With G0W0@r²SCAN + r²SCAN relaxation energies, we obtain for La on Si's site in GeSi3 in P-4m2 (an ordered alloy, on the 2g site with 2 Si + 2 Ge neighbours at a mean 2.38 Å) (remark: less sure for a partly filled d or f shell; a charge may not be stable; not converged with the cell's size; not checked against measurements) a transition level above valence band (+1/0) of 0.42 eV and a transition level above valence band (0/-1) of 0.64 eV.
Calculations on Ir on Si's site in diamond cubic Si in Fd-3m (in its lowest form at each charge) with DD-r²SCAN (remark: the spin is unsure) yield a transition level above valence band (0/-1) of 0.95 eV, a pressure coefficient of the transition level's height above the valence band (0/-1) of -7 meV/GPa and a pressure coefficient of the transition level's depth below the conduction band (0/-1) of -10 meV/GPa. Experiment gives Si (Fd-3m) a defect level below the conduction band of 0.24 eV (for Ir, acceptor, substitutional, DLTS).
Calculations on Ag substituting for Ti (AgTi) in rutile (titanium(IV) oxide) with r²SCAN with HSE06 band edges (remark: less sure for a partly filled d or f shell; a charge may not be stable; the host's gap is unsure) yield a transition level above valence band (+1/0) of 0.79 eV, a transition level below conduction band (+1/0) of 2.59 eV, a transition level above valence band (0/-1) of 0.99 eV and a transition level below conduction band (0/-1) of 2.39 eV.
With hybrid DFT (HSE06), we obtain for Ge on C's site in 4H-SiC in P63mc (on the 2b site with 4 Si neighbours at a mean 1.88 Å) (remark: a charge may not be stable; the host's gap may be too narrow) a transition level above valence band (+2/+1) of 0.02 eV and a transition level below conduction band (+2/+1) of 3.12 eV.